Calculated properties

We ran PBEsol on r2SCAN geometries on solute Cu atoms in tungsten carbide (space group P-6m2) (rich conditions defined by equilibrium with the elemental solids or by vacancy formation energies falling to zero, other intermetallic or compound phases disregarded) (remark: the same calculation in r2SCAN missed its lab check) and found that its activation energy for W-vacancy-mediated diffusion at equilibrium under W-rich conditions, referenced to the most stable site is 9.54 eV, its activation energy for C-vacancy-mediated diffusion at equilibrium under W-rich conditions, referenced to the most stable site is 5.57 eV, its activation energy for W-vacancy-mediated diffusion at equilibrium under C-rich conditions, referenced to the most stable site is 9.05 eV and its activation energy for C-vacancy-mediated diffusion at equilibrium under C-rich conditions, referenced to the most stable site is 7.04 eV.